Computed values

With PBEsol, we obtain for NbRuSi2 [I-4m2] a volume of 14.0 Å³/atom.